First-principles data

crystal & symmetry & case & method & remark & result \\
\hline
CsC$_{2}$N$_{5}$ & C2/c, #15 & Al-on-C substitution (2-fold site), 1 out of 8 & r2SCAN meta-GGA & - & M$_{tot}$ per cell 1 μ_B; maximum local spin moment 0.653 μ_B \\
Hg$_{3}$PI$_{3}$ & Pm, #6 & Tl-on-Hg substitution (2-fold site), 1 out of 12 & r2SCAN meta-GGA & - & M$_{tot}$ per cell 1 μ_B; maximum local spin moment 0.254 μ_B \\
Hg$_{3}$Cs$_{2}$I$_{8}$ & Cm, #8 & neutral missing I atom (site 2 of 5), supercell of 26 atoms & DFT (PBEsol) & doubtful: the moment doesn't fit the electron count, so bands are partly filled on this k-mesh & M$_{tot}$ per cell 0.833 μ_B; maximum local spin moment 0.213 μ_B \\
CaSr$_{2}$SbBr$_{3}$ & P4/mmm, #123 & neutral missing Ca atom, supercell of 28 atoms & DFT (PBEsol) & doubtful: the moment doesn't fit the electron count, so bands are partly filled on this k-mesh & M$_{tot}$ per cell 1.176 μ_B; maximum local spin moment 0.238 μ_B \\
SnHgCu$_{2}$Te$_{4}$ & I$\bar{4}$2m, #121 & Zr-on-Hg substitution, 1 out of 4 & MS-PBEl & doubtful & M$_{tot}$ per cell 0.445 μ_B; maximum local spin moment 0.229 μ_B \\
high-pressure clinoenstatite (MgSiO3) & C2/c & B substituting for Si, 1 in 8 & r2SCAN+SOC & - & M$_{tot}$ per cell 1 μ_B; maximum local spin moment 0.673 μ_B; maximum absolute site-resolved orbital moment m$_{orb}$ 0.003 μ_B \\
SO3 & P21/c & Br substituting for O (site 1 of 3), 1 in 24 & r2SCAN+D3(BJ) & - & M$_{tot}$ per cell 1 μ_B; maximum local spin moment 0.176 μ_B \\
perovskite TiCaO$_{3}$ & Pnma, #62 & P-on-O substitution (5-fold site), 1 out of 24 & HLE16 & - & M$_{tot}$ per cell 0.999 μ_B; maximum local spin moment 0.437 μ_B \\
Al$_{2}$NiO$_{4}$ & I4$_{1}$/amd, #141 & Mn-on-Al substitution, 1 out of 8 & HSEsol & - & M$_{tot}$ per cell 12 μ_B; maximum local spin moment 3.436 μ_B \\
orthorhombic CaGe$_{2}$O$_{5}$ & - & H-on-O substitution (site 1 of 4), 1 out of 20 & DFT (PBEsol) & - & M$_{tot}$ per cell 1 μ_B; maximum local spin moment 0.125 μ_B \\
ordered GaP$_{0.75}$As$_{0.25}$ & Cmc2$_{1}$, #36 & neutral missing As atom, supercell of 32 atoms & DD-PBE0 & doubtful & M$_{tot}$ per cell 0.500 μ_B; maximum local spin moment 0.066 μ_B \\
CoRhRu & P3m1, #156 & Zn-on-Rh substitution, 1 out of 9 & r2SCAN meta-GGA & doubtful & M$_{tot}$ per cell 21.02 μ_B \\